Computed values

r2SCAN+rVV10//rev-vdW-DF2 gives the reaction 9/2 [Cu(Me-amd)]2(g) + 13 Al(CH3)3(g) → Cu9Al4(s) + 9 Al(Me-amd)(CH3)2(g) + 21 CH3(g) (Me-amd: N,N'-dimethylacetamidinate) (remark: this method missed its lab check, putting depositions too far uphill) a ΔG at 200 °C with each gas at 1 bar of 1.01 eV and a ΔG at 300 °C with each gas at 1 bar of -0.75 eV.